Relaxed structures from a DFT study of N2O adsorbed on bare monoclinic HfO2(001)

They can include metastable forms and reference structures, such as a clean host or a free molecule. Learned potentials proposed many of the starting structures, and made any amorphous part.

A slab (Hf32N2O65), relaxed in r2SCAN+rVV10 with the first 24 atoms held:
99
Lattice="10.179 0 0 0 10.3684 0 0 0 27" pbc="T T F"
O 4.043 3.686 5
O 9.132 3.686 5
O 4.043 8.87 5
O 9.132 8.87 5
O 1.29 1.035 5.263
O 6.38 1.035 5.263
O 1.29 6.219 5.263
O 6.38 6.219 5.263
Hf 2.806 4.949 5.895
Hf 7.896 4.949 5.895
Hf 2.806 10.133 5.895
Hf 7.896 10.133 5.895
Hf 0.106 2.399 6.099
Hf 5.196 2.399 6.099
Hf 0.106 7.583 6.099
Hf 5.196 7.583 6.099
O 1.55 3.67 6.667
O 6.64 3.67 6.667
O 1.55 8.854 6.667
O 6.64 8.854 6.667
O 3.633 1.3 6.998
O 8.723 1.3 6.998
O 3.633 6.484 6.998
O 8.723 6.484 6.998
O 3.927 3.966 7.596
O 9.018 3.968 7.578
O 9.015 9.147 7.59
O 3.924 9.154 7.596
O 0.873 1.6 7.984
O 5.964 1.597 7.983
O 0.874 6.787 7.986
O 5.961 6.783 7.995
Hf 2.467 2.809 8.471
Hf 7.559 2.811 8.46
Hf 2.464 7.997 8.472
Hf 7.551 8.003 8.476
Hf 4.738 0.246 8.819
Hf 9.844 0.227 8.816
Hf 4.745 5.417 8.826
Hf 9.833 5.422 8.811
O 1.246 4.194 9.276
O 6.307 4.158 9.299
O 1.235 9.352 9.298
O 6.311 9.366 9.296
O 3.189 1.312 9.718
O 8.287 1.309 9.72
O 3.195 6.505 9.739
O 8.28 6.498 9.728
O 3.604 3.864 10.216
O 8.685 3.857 10.152
O 3.586 9.042 10.213
O 8.664 9.032 10.198
O 0.468 0.998 10.632
O 5.558 1.03 10.653
O 0.456 6.189 10.655
O 5.546 6.188 10.669
Hf 2.043 4.945 11.104
Hf 7.147 4.939 11.105
Hf 7.134 10.138 11.106
Hf 2.051 10.151 11.122
Hf 9.419 2.387 11.429
Hf 4.375 2.412 11.502
Hf 9.385 7.534 11.485
Hf 4.32 7.566 11.467
O 0.862 3.541 11.88
O 5.883 8.787 11.94
O 5.945 3.627 12.021
O 0.758 8.828 11.957
O 2.886 1.261 12.333
O 7.903 1.282 12.335
O 2.81 6.45 12.366
O 7.903 6.381 12.359
O 8.364 3.854 12.813
O 3.126 3.95 12.922
O 3.114 9.112 12.924
O 8.216 9.093 12.869
O 0.139 1.518 13.24
O 5.254 1.583 13.329
O 0.085 6.733 13.293
O 5.175 6.715 13.346
Hf 6.909 2.682 13.809
Hf 1.592 2.793 13.797
Hf 1.51 8.028 13.817
Hf 6.641 8.027 13.84
Hf 9.129 0.165 14.001
Hf 3.972 0.281 14.036
Hf 3.768 5.565 14.045
Hf 8.993 5.398 14.098
O 0.458 4.202 14.598
O 5.234 3.986 14.656
O 0.4 9.36 14.741
O 5.451 9.376 14.679
O 7.86 1.317 14.933
O 2.719 1.522 14.931
O 7.892 6.901 14.894
O 2.599 6.785 14.979
O 7.543 4.151 15.302
N 5.501 4.798 15.748
N 6.681 4.88 16.094

A slab (Hf32N2O65), relaxed in r2SCAN+rVV10 with the first 24 atoms held:
99
Lattice="10.179 0 0 0 10.3684 0 0 0 27" pbc="T T F"
O 4.043 3.686 5
O 9.132 3.686 5
O 4.043 8.87 5
O 9.132 8.87 5
O 1.29 1.035 5.263
O 6.38 1.035 5.263
O 1.29 6.219 5.263
O 6.38 6.219 5.263
Hf 2.806 4.949 5.895
Hf 7.896 4.949 5.895
Hf 2.806 10.133 5.895
Hf 7.896 10.133 5.895
Hf 0.106 2.399 6.099
Hf 5.196 2.399 6.099
Hf 0.106 7.583 6.099
Hf 5.196 7.583 6.099
O 1.55 3.67 6.667
O 6.64 3.67 6.667
O 1.55 8.854 6.667
O 6.64 8.854 6.667
O 3.633 1.3 6.998
O 8.723 1.3 6.998
O 3.633 6.484 6.998
O 8.723 6.484 6.998
O 3.924 3.967 7.596
O 9.016 3.966 7.593
O 3.925 9.15 7.594
O 9.014 9.151 7.594
O 0.875 1.599 7.983
O 5.964 1.6 7.986
O 0.875 6.783 7.986
O 5.963 6.785 7.986
Hf 2.461 2.816 8.472
Hf 7.553 2.816 8.471
Hf 2.461 8.001 8.474
Hf 7.551 8.001 8.471
Hf 4.746 0.237 8.816
Hf 9.833 0.241 8.817
Hf 4.744 5.424 8.818
Hf 9.835 5.422 8.817
O 1.226 4.174 9.297
O 6.321 4.182 9.287
O 1.227 9.363 9.292
O 6.318 9.36 9.294
O 3.199 1.321 9.722
O 8.287 1.324 9.724
O 3.195 6.505 9.729
O 8.288 6.508 9.725
O 3.585 3.864 10.212
O 8.681 3.866 10.207
O 3.584 9.043 10.211
O 8.674 9.049 10.211
O 0.47 1.02 10.643
O 5.552 1.004 10.647
O 0.466 6.197 10.648
O 5.552 6.192 10.651
Hf 7.131 4.949 11.114
Hf 2.043 4.952 11.121
Hf 2.044 10.139 11.115
Hf 7.129 10.133 11.121
Hf 4.324 2.373 11.463
Hf 9.421 2.382 11.467
Hf 4.317 7.551 11.476
Hf 9.409 7.559 11.464
O 5.923 3.574 11.931
O 0.808 8.789 11.948
O 0.829 3.597 11.967
O 5.903 8.774 11.954
O 2.854 1.232 12.34
O 7.952 1.228 12.339
O 7.94 6.412 12.343
O 2.852 6.399 12.356
O 3.165 3.887 12.945
O 8.251 3.891 12.918
O 3.146 9.08 12.92
O 8.235 9.078 12.934
O 0.146 1.537 13.279
O 5.226 1.53 13.276
O 0.135 6.715 13.277
O 5.216 6.71 13.291
Hf 6.69 2.792 13.819
Hf 1.572 8.004 13.83
Hf 6.669 7.976 13.836
Hf 1.6 2.797 13.852
Hf 3.977 0.233 14.033
Hf 9.063 0.25 14.035
Hf 9.048 5.434 14.033
Hf 3.959 5.419 14.074
O 5.548 4.183 14.638
O 0.375 4.156 14.683
O 5.49 9.34 14.678
O 0.388 9.353 14.682
O 2.714 1.453 14.936
O 7.833 1.508 14.939
O 7.826 6.696 14.943
O 2.742 6.769 14.937
O 2.967 4.21 15.967
N 2.2 4.779 16.694
N 1.496 5.282 17.395

A slab (Hf32N2O65), relaxed in r2SCAN+rVV10 with the first 24 atoms held:
99
Lattice="10.179 0 0 0 10.3684 0 0 0 27" pbc="T T F"
O 4.043 3.686 5
O 9.132 3.686 5
O 4.043 8.87 5
O 9.132 8.87 5
O 1.29 1.035 5.263
O 6.38 1.035 5.263
O 1.29 6.219 5.263
O 6.38 6.219 5.263
Hf 2.806 4.949 5.895
Hf 7.896 4.949 5.895
Hf 2.806 10.133 5.895
Hf 7.896 10.133 5.895
Hf 0.106 2.399 6.099
Hf 5.196 2.399 6.099
Hf 0.106 7.583 6.099
Hf 5.196 7.583 6.099
O 1.55 3.67 6.667
O 6.64 3.67 6.667
O 1.55 8.854 6.667
O 6.64 8.854 6.667
O 3.633 1.3 6.998
O 8.723 1.3 6.998
O 3.633 6.484 6.998
O 8.723 6.484 6.998
O 3.927 3.966 7.592
O 9.014 3.967 7.595
O 9.014 9.15 7.595
O 3.925 9.151 7.594
O 0.874 1.6 7.987
O 5.965 1.599 7.983
O 0.873 6.786 7.987
O 5.964 6.784 7.986
Hf 2.463 2.817 8.47
Hf 7.551 2.816 8.472
Hf 2.462 8.001 8.472
Hf 7.551 8.001 8.475
Hf 4.744 0.241 8.817
Hf 9.835 0.237 8.817
Hf 4.745 5.422 8.817
Hf 9.834 5.424 8.818
O 1.233 4.185 9.285
O 6.318 4.177 9.293
O 1.229 9.361 9.294
O 6.317 9.363 9.292
O 3.198 1.324 9.724
O 8.288 1.321 9.724
O 3.198 6.508 9.726
O 8.283 6.503 9.73
O 3.592 3.867 10.203
O 8.677 3.863 10.211
O 3.584 9.049 10.211
O 8.674 9.041 10.212
O 0.461 1.002 10.65
O 5.559 1.018 10.64
O 5.554 6.196 10.649
O 0.461 6.191 10.653
Hf 2.044 4.951 11.113
Hf 7.136 4.955 11.119
Hf 2.039 10.131 11.121
Hf 7.134 10.139 11.115
Hf 4.329 2.38 11.462
Hf 9.414 2.374 11.464
Hf 9.405 7.549 11.479
Hf 4.319 7.56 11.465
O 0.84 3.569 11.925
O 5.896 8.791 11.947
O 5.923 3.591 11.955
O 0.814 8.771 11.954
O 2.86 1.23 12.338
O 7.941 1.235 12.344
O 2.849 6.413 12.345
O 7.938 6.402 12.358
O 3.17 3.894 12.913
O 8.256 3.894 12.941
O 3.145 9.078 12.934
O 8.235 9.084 12.918
O 0.136 1.532 13.279
O 5.235 1.534 13.273
O 0.124 6.709 13.296
O 5.223 6.718 13.278
Hf 1.61 2.79 13.81
Hf 6.686 2.801 13.836
Hf 1.58 7.972 13.837
Hf 6.662 8.004 13.833
Hf 3.975 0.248 14.034
Hf 9.068 0.233 14.033
Hf 3.963 5.434 14.036
Hf 9.036 5.426 14.085
O 0.481 4.185 14.636
O 5.474 4.153 14.669
O 0.401 9.344 14.676
O 5.48 9.36 14.684
O 2.747 1.508 14.94
O 7.817 1.47 14.948
O 2.739 6.699 14.944
O 7.839 6.787 14.934
N 8.209 4.15 15.998
N 8.281 3.534 16.938
O 8.337 2.893 17.907
